Calculated properties

Q: What does r²SCAN+rVV10 give for atomic H adsorbed on fluorinated MgO(111), with 13.1 bridging F per nm² (1.09 adsorbates per nm²)?
A: The d_min(H_ads···Mg_surf), nonbonded is 3.28 Å.